{"formula": "Fe3As", "sg": "Pm-3m", "case": "(111) surface, 8.3 Å film", "xc": "HSEsol", "computed band gap [eV]": 0.0}
{"formula": "Mo3WSeS7", "sg": "#8", "xc": "HSE06+D3(BJ)", "computed band gap [eV]": 1.4}